- calcium zirconium titanium oxide Ca₂ZrTiO₆ in I4/m, tetragonal: GGA-PBEsol (remark: doubtful) effective mass of electrons 0.91 m0